With r2SCAN + spin-orbit coupling, we obtain for electrons in Sr8Cu3In4N5 (space group Immm) (remark: The undoped crystal's own electrons and holes change the coefficient by 10 μV/K or more up to 10²¹ per cm³ at 300 K, up to 10²¹ at 600 K and up to 10²¹ at 900 K, and the second set's often at heavier doping and lower temperature too. Those values, of which some even have their sign reversed, hang on the overlap, and on giving electrons and holes the same relaxation time. r2SCAN can close a real gap) a highest power factor over relaxation time (600 K) of 0.36 ×10¹⁰ W/(m K² s).
With r2SCAN+rVV10, we obtain for Bi2O2Se(103) grown on SiSe2(110) an interface dipole of 0.12 eV.
Calculations on interstitial oxygen (O(i)) in monoclinic zirconium molybdate (space group C2/m) with r2SCAN+rVV10 with HSE06 band edges yield a classical barrier to nonradiative capture (electron capture at charge +1) of 0.28 eV.
With r2SCAN + spin-orbit coupling, we obtain for shandite-type Tl2Ni3S2 a magnetic anisotropy constant of -2.65 MJ/m³, a magnetic anisotropy energy of -0.67 meV per magnetic atom and a spin magnetisation of 0.07 T.
Calculations on lanthanum incorporated on the barium sublattice (LaBa) in orthorhombic Zn2BaO3 (space group Immm) with r2SCAN with HSE06 band edges (remark: further charges may be stable) yield a transition level above valence band (+1/0) of 3.14 eV and a transition level below conduction band (+1/0) of 0.01 eV.
Calculations on electrons in HfO2 (space group Pbca) with HSE06 + spin-orbit coupling yield a highest power factor over relaxation time (900 K) of 23 ×10¹⁰ W/(m K² s).
Calculations on orthorhombic chromium nitride (space group Cmcm) with r2SCAN + spin-orbit coupling yield a magnetic anisotropy constant of 0.064 MJ/m³ and a magnetic anisotropy energy of 0.0071 meV per magnetic atom.
Calculations on recoil-free γ-ray resonance absorption by gold-197 in orthorhombic AuPd4Ni (space group Pmmm) with DFT (r2SCAN) yield a quadrupole splitting (Au) of -0.30 mm/s, a field gradient Vzz (Au) of -2.70 ×10²¹ V/m² and a field gradient's asymmetry (Au) of 0.62.
With r2SCAN + spin-orbit coupling, we obtain for tetragonal Pt2NiSc (space group P4/mmm) an orbital moments (spins along c, Ni) of 0.029 μB, an orbital moments (spins along c, Pt) of 0.030 μB and an orbital moments (spins along a, Ni) of 0.010 μB.
Calculations on rhombohedral IrU3Rb2O12 (space group R-3m) with DFT (r2SCAN) yield a quadrupole coupling size (Ir) of 504 MHz and a highest NQR line (Ir) of 252 MHz.
With r2SCAN + spin-orbit coupling, we obtain for orthorhombic Fe2Mn (space group Cmcm) a magnetic anisotropy constant of 0.024 MJ/m³ and a magnetic anisotropy energy of 0.0020 meV per magnetic atom.
With hybrid DFT (HSE06), we obtain for interstitial silicon (Si(i)) in cubic MgLi2Si (space group P-43m) (remark: further charges may be stable) a transition level above valence band (+1/0) of 0.02 eV and a transition level below conduction band (+1/0) of 0.48 eV.
With r2SCAN with HSE06 band edges, we obtain for manganese incorporated on the gallium sublattice (MnGa) in tetragonal AlGaN2 (space group I-42d) a transition level above valence band (+1/0) of 1.57 eV and a transition level above valence band (0/-1) of 2.37 eV.
With DD-RSH-CAM, we obtain for N vacancy in ZnGaON (space group Pca21) (remark: further charges may be stable) a transition level above valence band (+3/+1) of 1.21 eV, a transition level below conduction band (+3/+1) of 2.21 eV, a transition level above valence band (+1/0) of 3.39 eV and a transition level below conduction band (+1/0) of 0.03 eV.
With DFT (r2SCAN), we obtain for orthorhombic PrBS3 (space group Pna21) a rms displacement at 298 K (S, a) of 0.109 Å, a rms displacement at 298 K (S, b) of 0.102 Å and a rms displacement at 298 K (S, c) of 0.096 Å.
With DFT (r2SCAN), we obtain for monoclinic OsTl3Na2O6 (space group C2/m) a quadrupole coupling size (Os) of 222 MHz and a highest NQR line (Os) of 126 MHz.
With r2SCAN with HSE06 band edges, we obtain for a vanadium-on-zinc antisite defect in monoclinic V2Zn4O9 (space group P21) (Wyckoff position 2a (0.28, 0.7, 0.39)) an emission width at 300 K (hole capture at charge +2) of 0.68 eV.
With DFT (r2SCAN), we obtain for the 197Au Mössbauer spectrum of Nb2AuSn (space group P4/mmm) a quadrupole splitting (Au) of -2.83 mm/s, a field gradient Vzz (Au) of -26.7 ×10²¹ V/m² and a field gradient's asymmetry (Au) of 0.00.
With DFT (r2SCAN), we obtain for a vacancy–tin defect pair (VO–SnGa) in β-gallium oxide (space group C2/m) (remark: Sn_Ga–v_O(+3) is lower with its parts further apart; Sn_Ga–v_O(+2) is lower with its parts further apart) a metastable transition level above valence band (+3/+2) of 1.61 eV.
With r2SCAN+rVV10 with HSE06 band edges, we obtain for a cubic C(110)/BeS(110) stack (remark: this method missed its lab check) a valence offset (film less substrate) of 1.55 eV and a conduction offset (film less substrate) of 2.77 eV.
Calculations on copper at an interstitial site (Cu(i)) in a-Al–N–O (42.9 at.% Al, 14.3 at.% N and 42.9 at.% O) (arithmetic mean over sites) with hybrid DFT (HSE06) (remark: this method failed its lab check in oxides; a learned potential made the glass) yield a transition level above valence band (+2/+1) of 0.90 eV, a transition level below conduction band (+2/+1) of 3.67 eV, a transition level above valence band (+1/0) of 3.91 eV, a transition level below conduction band (+1/0) of 0.66 eV, a transition level above valence band (0/-1) of 3.54 eV and a transition level below conduction band (0/-1) of 1.03 eV.
Calculations on tetragonal AuAg2AsS4 (space group I-4) with DFT (r2SCAN) yield a field gradient Vzz (Au) of -5.29 ×10²¹ V/m², a field gradient's asymmetry (Au) of 0.00, a quadrupole coupling size (Au) of 69.9 MHz and a highest NQR line (Au) of 35.0 MHz.
With r2SCAN+rVV10, we obtain for recoil-free γ-ray resonance absorption by iridium-193 in monoclinic IrPtTe4 (space group P2/m) a quadrupole splitting (Ir) of 1.63 mm/s, a field gradient Vzz (Ir) of 10.6 ×10²¹ V/m² and a field gradient's asymmetry (Ir) of 0.04.
With r2SCAN + spin-orbit coupling, we obtain for tetragonal CuFeP (space group P4/nmm) an orbital moments (spins along [110], Fe) of 0.028 μB and an orbital moments (spins along c, Fe) of 0.017 μB.